Crystal  Space group  Method  F_vib including zero-point energy at 50 K [meV/atom]  F_vib including zero-point energy at 100 K [meV/atom]  F_vib including zero-point energy at 200 K [meV/atom]  F_vib including zero-point energy at 298 K [meV/atom]  F_vib including zero-point energy at 600 K [meV/atom]  F_vib including zero-point energy at 1000 K [meV/atom]
potassium tetratitanate  C2/m, #12  r2SCAN  67  66  57  40  -46  -216
CoP2O6  C2/c  r2SCAN+U  97  96  90  77  8  -133
S4 Si1 Zn2  I-42m, #121  r2SCAN  47  44  30  7  -104  -308
Bi1 O3 Sr1  P21/c, #14  r2SCAN  45  42  27  3  -112  -322
Ca1 Hg2  P6/mmm, #191  r2SCAN  14  4  -32  -79  -269  -580
SrS2O7  P-1  r2SCAN  92  89  76  56  -35  -206
yttrium dititanate  C2/m, #12  r2SCAN  67  66  56  40  -48  -219
KLaP4O12  P21  r2SCAN  93  91  82  66  -13  -168
ferrous chromite  I41/amd, #141  r2SCAN+U  73  73  66  54  -20  -173
orthorhombic YFO  -  r2SCAN+U  62  61  53  37  -49  -219
diantimony trisulfide  P21/c, #14  r2SCAN+rVV10  32  27  5  -26  -166  -411
dysprosium(III) formate  R3m, #160  r2SCAN  156  155  148  135  70  -59
Ge1 Ho1 Li1  P-62m, #189  r2SCAN  37  33  16  -12  -140  -367
Cr1 Cu1 Mn2 O6  P1, #1  r2SCAN+U  70  70  63  50  -25  -181
Cr2TeO6  P42/mnm  r2SCAN+U  80  80  75  63  -5  -149
Cl1 O4 Sr2 V1  Pbcm, #57  r2SCAN  58  56  42  20  -85  -279
Rb2CoF6  Fm-3m  r2SCAN+U  48  44  27  1  -117  -332
Ca2PdNbO6  P21/m  r2SCAN  61  60  51  34  -54  -227
Gd2Zn(SO4)2(TeO3)2  P-1  r2SCAN  77  75  65  47  -42  -213
Cu1 O8 W2 Zn1  P1, #1  r2SCAN  70  69  60  43  -42  -210
Cu2 Nd4 O7  C2/m, #12  r2SCAN  51  48  35  12  -95  -294
CaB2O2(OH)4  C2/c  r2SCAN  170  170  165  156  105  -5
F1 Mg2 N1  I41/amd, #141  r2SCAN  66  65  58  44  -36  -199
Ge1 Sb1 Se1  Pnna, #52  r2SCAN+rVV10  26  19  -6  -42  -197  -461
antiferroelectric NaCN  Pmmn  r2SCAN  72  69  53  27  -91  -301
Li2 O6 Sn1 Te1  Pnn2, #34  r2SCAN  73  72  65  51  -27  -184
K2 O12 Se4 Zn3  C2/c, #15  r2SCAN  60  57  42  20  -86  -281
β-KBiSe2  -  r2SCAN+rVV10  18  11  -17  -57  -226  -508
Fe1 O5 Y2  Pnma, #62  r2SCAN+U  62  61  52  36  -52  -224
Hf3 O12 Sn1 Sr4  P-1, #2  r2SCAN  56  54  42  22  -78  -267
MgCd4Te5  R3m  r2SCAN+rVV10  19  10  -20  -63  -237  -527
Pb3TiO5  P21  r2SCAN  49  45  27  0.0  -122  -339